| formula | space group | theory | remark | Sc<sub>2</sub>Ti<sub>4</sub>O<sub>11</sub>–Sb<sub>2</sub>Ti<sub>4</sub>O<sub>11</sub> mixing energy (C2/m endmembers as reference) [meV per atom] |
|---|---|---|---|---|
| monoclinic ScSbTi<sub>4</sub>O<sub>11</sub> | Cm | HSE06 | doubtful: the cell and its end members may not have kept one structure | 14.97 |